Calculated properties

| formula | case | method | remark | stable charge with the Fermi level at the VBM of In0.5Ga0.5As [e] | stable charge with the Fermi level at the CBM of In0.5Ga0.5As [e] |
|---|---|---|---|---|---|
| As dangling bond (backed by one As, one Ga and one In) with added OH near the interface of Al2O3 on As-terminated In0.5Ga0.5As(001) | depth 1.3 Å in In0.5Ga0.5As from interface 2, between its lower As-terminated (001) face and Al2O3 | HSE06 hybrid DFT | one site in one model; shallow levels aren't counted; a lower structure may be missing; the passivant also bonds to other atoms; the passivant doesn't stay bonded at the defect; the defect moves or rebonds away from this site; its depth differs with its charge | 0.00 | -2 |